Computed values

| compound | space group | method | remark | calculated E_gap [eV] |
|---|---|---|---|---|
| AgBa₃TeO₆F | P2₁/m | HSE06 | - | 2.53 |
| Lu3Sc2Ga3O12 | Ia-3d | HSE06 | - | 5.54 |
| BaPt4CdB2 | I-42m | r2SCAN | - | 0.00 |
| PtZrSi | F-43m | r2SCAN | - | 1.50 |
| Ni₂GeP | Pbca | r2SCAN | - | 0.00 |
| YDy₃Se₆ | R-3 | HSE06 | 4f levels left out | 3.06 |
| GaBe₂CuTe₄ | Pc | HSE06+D3 | - | 1.61 |
| Rh₄Rb₂SiAs₃ | Amm2 | r2SCAN | - | 0.00 |